Calculated properties

Compound & Case & Method & Lowest Ru–oxo Wiberg bond index & Highest Wiberg bond index between ruthenium and an oxo oxygen & WBI(Ru–OH) & Wiberg bond index (WBI) of the Ru–water bond \\
\hline
aqueous [RuO3(OH)(H2O)]⁻ & trigonal bipyramidal, triplet & ωB97M-V/SMD//B3LYP-D4 with no outer waters & 1.25 & 1.26 & 0.56 & 0.19 \\